Computed values

With r²SCAN+rVV10, we obtain for Sc2NBr2 (space group P-3m1) a formation energy from the elements of -1.97 eV atom⁻¹.